Within PBE, the (010) surface of AcOs (Cmcm) is found to have a work function Φ of 2.52 eV. ZrIrZn (Pnma) was studied in PBEsol, where its crystallographic density Dx equals 11.55 g/cm^3 and its electronic density of states at the Fermi level N(EF) equals 0.44 per eV per atom. HfO2: monoclinic HfO2 with 3 O added, in charge state −2, structure f79f4e was studied in PBEsol, where its relative energy (starting structure = 0) equals -0.29 eV. Within r2SCAN, Li2ZnSb (Fm-3m) is found to have a volume per atom of 17.4 A^3/atom.